Calculated properties

[MACE-MPA-0 (machine-learned potential)] MoSi2-type Ti₂Zn, (110) surface plane, 4.3 Å thick film: E_surf = 1.52 J/m²
[AM05] B8 MgTe, (101̄0) surface plane, 7.3 Å thick film: E_surf = 0.47 J/m²
[LDA] MgHf2N3I (P4/mmm), (110) surface, 6.7 Å film (remark: doubtful: it includes the strain energy of another functional's geometry): E_surf = 1.18 J/m²
[PET-OMat-S (machine-learned potential)] elpasolite Cs2KScCl6 (Fm-3m), (110) surface, 15.7 Å film: E_surf = 0.16 J/m²
[PBEsol+U] NbVCO (#160), (112̄0) surface plane, 9.1 Å thick film (remark: doubtful: it includes the strain energy of another functional's geometry): E_surf = 2.36 J/m²
[r²SCAN] tetragonal Bi₂Pd, (100) surface plane, 8.4 Å thick film (remark: doubtful: it includes the strain energy of another functional's geometry): E_surf = 0.53 J/m²
[GGA-PBE] WIrO₄ (#65), (010) surface plane, 10.1 Å thick film: E_surf = 0.85 J/m²
[rigid-ion Morse (force field)] Mg₂ZnO₃ (#12), (001) surface plane, 17.0 Å thick film: E_surf = 1.58 J/m²
[PET-OMat-S (machine-learned potential)] Mn2As (P4/nmm), (100) surface, 3.6 Å film: E_surf = 1.29 J/m²
[CHGNet 0.3.0 (machine-learned potential)] FeSb (#194), (101̄0) surface plane, 3.4 Å thick film: E_surf = 0.76 J/m²
[PBEsol+D3(BJ)] ZnSiN₂ (#156), (112̄0) surface plane, 4.6 Å thick film (remark: doubtful: it includes the strain energy of another functional's geometry): E_surf = 1.89 J/m²
[BLYP] ordered PbS₀.₈Se₀.₂ (#166), (112̄0) surface plane, 6.4 Å thick film (remark: doubtful: it includes the strain energy of another functional's geometry): E_surf = 0.41 J/m²
[rigid-ion Morse (force field)] ordered Sn₀.₅Ge₀.₅O₂ (#109), (110) surface plane, 4.7 Å thick film: E_surf = 1.96 J/m²
[PET-OMat-S (machine-learned potential)] RhCo (#187), (112̄0) surface plane, 5.2 Å thick film: E_surf = 2.39 J/m²
[r²SCAN] Li₂Sn₅ (#127), (100) surface plane, 15.2 Å thick film (remark: doubtful: it includes the strain energy of another functional's geometry): E_surf = 0.47 J/m²
[PW91] β-MoSi₂ (#180), (0001) surface plane, 8.8 Å thick film (remark: doubtful: it includes the strain energy of another functional's geometry): E_surf = 1.97 J/m²